First-principles data

## Ga5IrY (P4/mmm, tetragonal)
vdW-DF3-opt2 results
D(E) averaged from about 0.2 eV below to about 0.2 eV above EF: 0.282 states/eV per atom